Calculated properties

wz-Al0.67Sc0.33N with a cation-site Ga concentration of 8.33%, (0001) growth plane, +3% biaxial strain, disorder represented by a single quasi-random Al28Sc16Ga4N48 supercell by r2SCAN+rVV10 (remark: this method missed its lab check) => electromechanical coupling kt² 37.9 %
wurtzite AlN with Ca on 8.33% of the cation sites and Ti on 8.33% of the cation sites, (0001) film at -3% biaxial strain, one quasi-random Al40Ca4Ti4N48 cell by r2SCAN meta-GGA (remark: the same calculation in r2SCAN+rVV10 missed its lab check) => electromechanical coupling kt² 2.7 %
wz-GaN with a cation-site La concentration of 25%, zero pressure, one Ga36La12N48 SQS by DFT-LDA (remark: not checked against measurements) => electromechanical coupling kt² 3.4 %
wurtzite Al0.67Sc0.33N with B on 12.5% of the cation sites, stress-free, one quasi-random Al26Sc16B6N48 cell by GGA-PBEsol (remark: the same calculation in r2SCAN+rVV10 missed its lab check) => electromechanical coupling kt² 20.8 %
wurtzite GaN with Gd on 33.3% of the cation sites, (0001) film at +3% biaxial strain, one quasi-random Ga32Gd16N48 cell by r2SCAN+rVV10 (remark: not checked against measurements) => electromechanical coupling kt² 11.6 %
wz-Al0.75Sc0.25N with a cation-site La concentration of 16.7%, (0001) growth plane, -3% biaxial strain, disorder represented by a single quasi-random Al28Sc12La8N48 supercell by r2SCAN+rVV10 (remark: this method missed its lab check) => electromechanical coupling kt² 3.7 %
wz-ZnO with a cation-site Mg concentration of 33.3%, (0001) growth plane, -2% biaxial strain, disorder represented by a single quasi-random Zn32Mg16O48 supercell by r2SCAN meta-GGA (remark: not checked against measurements) => electromechanical coupling kt² 6.8 %
wurtzite GaN alloyed with Mg and Ge at 25% and 25% of the cation sites, respectively, zero pressure, one Ga24Mg12Ge12N48 SQS by GGA-PBEsol (remark: not checked against measurements) => electromechanical coupling kt² 2.7 %